DFT results

When the (11$\bar{2}$0) BaMnP$_{2}$Se$_{8}$ surface (P$\bar{3}$) (film 9.1 angstroms in thickness) is calculated with WC, the largest spin moment on one atom is 3.675 μB.

We ran DFT-PBEsol on Ba3NiS4 (R-3c) and found that its largest spin moment on one atom is 1.001 μB.